Simulation summary

Compound  Symmetry  System  Functional  Remark  Result
Al2(CN2)3  R-3c  holes  HSE06+SOC  -  highest power factor over relaxation time (300 K) 25 ×10¹⁰ W/(m K² s); highest power factor over relaxation time (600 K) 54 ×10¹⁰ W/(m K² s); highest power factor over relaxation time (900 K) 70 ×10¹⁰ W/(m K² s)
KGeON  Pca2_1  negative charge carriers (e⁻)  r2SCAN+SOC  -  highest power factor over relaxation time (300 K) 2.6 ×10¹⁰ W/(m K² s); highest power factor over relaxation time (600 K) 7.1 ×10¹⁰ W/(m K² s); highest power factor over relaxation time (900 K) 13 ×10¹⁰ W/(m K² s)
Ga2GeO4  Ama2  negative charge carriers (e⁻)  r2SCAN+SOC  -  highest power factor over relaxation time (300 K) 18 ×10¹⁰ W/(m K² s); highest power factor over relaxation time (600 K) 40 ×10¹⁰ W/(m K² s); highest power factor over relaxation time (900 K) 52 ×10¹⁰ W/(m K² s)
rock-salt PrN  Fm-3m  electrons  r2SCAN+SOC  The undoped crystal's own electrons and holes change the coefficient by 10 μV/K or more up to 10¹⁹ per cm³ at 300 K, up to 10¹⁹ at 600 K and up to 10²⁰ at 900 K, and the second set's often at heavier doping and lower temperature too. Those values hang on the gap, and on giving electrons and holes the same relaxation time. r2SCAN usually makes a gap too narrow. In the DFT code and without spin-orbit coupling, HSE06 gives these bands a gap of 0.54 eV  highest power factor over relaxation time (300 K) 6.2 ×10¹⁰ W/(m K² s); highest power factor over relaxation time (600 K) 18 ×10¹⁰ W/(m K² s); highest power factor over relaxation time (900 K) 34 ×10¹⁰ W/(m K² s)
Y4Te3S4  C2/m  electrons  HSE06+SOC  -  highest power factor over relaxation time (300 K) 38 ×10¹⁰ W/(m K² s); highest power factor over relaxation time (600 K) 69 ×10¹⁰ W/(m K² s); highest power factor over relaxation time (900 K) 85 ×10¹⁰ W/(m K² s)
CuMgInTe3  Cm  negative charge carriers (e⁻)  r2SCAN+SOC  The undoped crystal's own electrons and holes change the coefficient by 10 μV/K or more up to 10¹⁸ per cm³ at 900 K, and the second set's often at heavier doping and lower temperature too. Those values hang on the gap, and on giving electrons and holes the same relaxation time. r2SCAN usually makes a gap too narrow. HSE06 gives these bands a gap of 1.24 eV  highest power factor over relaxation time (300 K) 5.0 ×10¹⁰ W/(m K² s); highest power factor over relaxation time (600 K) 16 ×10¹⁰ W/(m K² s); highest power factor over relaxation time (900 K) 30 ×10¹⁰ W/(m K² s)
InAlSnF6  Cm  negative charge carriers (e⁻)  HSE06+SOC  -  highest power factor over relaxation time (with a coefficient of at least 100 microvolt per K, 300 K) 6.4 ×10¹⁰ W/(m K² s)
CuGa5S8  P-42m  negative charge carriers (e⁻)  r2SCAN+SOC  -  highest power factor over relaxation time (300 K) 4.6 ×10¹⁰ W/(m K² s); highest power factor over relaxation time (600 K) 16 ×10¹⁰ W/(m K² s); highest power factor over relaxation time (900 K) 33 ×10¹⁰ W/(m K² s)